Simulation summary

ordered CaMg0.5Hg0.5Sb2 (space group I-4m2) | DFT (r2SCAN) (remark: doubtful: the k-mesh, or the interpolation on it, may be too coarse) | N(E) within ~0.2 eV of E_F: 0.140 states/eV per atom
La3Ru2Ga3 (space group C2/m) | r²SCAN+D3(BJ) | N(E) within ~0.2 eV of E_F: 0.549 states/eV per atom
Co2MnB4 (space group Immm) | hybrid DFT (HSE06) | N(E) within ~0.2 eV of E_F: 0.220 states/eV per atom | spin polarization near the Fermi level: -1.76 % | maximum atom-resolved spin moment: 2.872 Bohr magnetons
TaSi2C3 (space group P3m1) | DFT-LDA | N(E) within ~0.2 eV of E_F: 0.471 states/eV per atom
ScZr4TiGe4 (space group P4/m) | HISS+SOC | N(E) within ~0.2 eV of E_F: 0.538 states/eV per atom
Cu2Pd4YSi (space group R-3m), -0.75% biaxial strain in the (0001) plane | DFT (PBEsol) | N(E) within ~0.2 eV of E_F: 0.464 states/eV per atom | ΔE vs. the undeformed cell: 1.225 meV atom⁻¹ | average in-plane normal stress (+ tensile, − compressive): -1.820 GPa
hcp Ru (space group P63/mmc) | MS-PBEl | N(E) within ~0.2 eV of E_F: 0.750 states/eV per atom | average Fermi velocity: 7.081 10⁵ m/s
A15 niobium-three-tin (space group Pm-3n), +3% biaxial strain in the (001) plane | LAK | N(E) within ~0.2 eV of E_F: 1.012 states/eV per atom
SbB3N2P2 (space group P3m1) | hybrid DFT (HSE06) | N(E) within ~0.2 eV of E_F: 0.095 states/eV per atom
InMnHf2 (space group P4/mmm) | DFT-LDA | N(E) within ~0.2 eV of E_F: 0.399 states/eV per atom | average Fermi velocity: 2.822 10⁵ m/s
Ru5Co2Fe (space group Cmmm), on the lattice of FeCo2Ni5 | DFT (r2SCAN) | N(E) within ~0.2 eV of E_F: 0.843 states/eV per atom
ZnCu2RuSc4 (space group R-3m), on the lattice of Sc4RuPd2Zn | DFT (PBEsol) | N(E) within ~0.2 eV of E_F: 0.705 states/eV per atom